CdI₄Pb (R3̄m, no. 166), In_Pb center, 1 in 4 | PBE+D3(BJ) (remark: doubtful: the moment doesn't fit the electron count, so bands are partly filled on this k-mesh) | computed width of the largest electronic gap close to EF: 0.786 eV | computed ε(lowest unoccupied) − ε(highest occupied): 0.000 eV